According to GGA-PBEsol, Zn4HgS4Se (Imm2, #44) has a theoretical band gap of 1.03 eV.
According to r²SCAN, a (001) film of intermetallic NbNi2 (thickness: approx. 11 Å, indexing: ordered cell, substitution: V for outermost Nb) has a theoretical band gap of 0.00 eV.
At the r²SCAN level, the (10-10) surface of Sc3IrRh2Sn3 (P-62m) (12.8 Å film) shows a theoretical band gap of 0.00 eV.
According to r²SCAN, a (10-10) film of Nb6CN2 (about 9 Å thick (on the ordered crystal's own axes), with W for the outermost Nb) has a theoretical band gap of 0.00 eV.
At the HSE06 level, a (10-10) slab of scandium platinum selenide Sc6PtSe2 (P-62m, #189) (d_slab = 6.5 Å) shows a theoretical band gap of 0.00 eV.
At the HISS level, a (110) film of Sc2NiGa (about 9 Å thick (on the ordered crystal's own axes), with Pd for the outermost Ni) shows a theoretical band gap of 0.00 eV.
At the HSE06 level, a (001)-oriented intermetallic NbPt8 surface (I4/mmm, #139) (d_slab = 5.9 Å) shows a theoretical band gap of 0.00 eV.
According to HSEsol, SnGe2Si5 (P-42m, #111) has a theoretical band gap of 0.63 eV.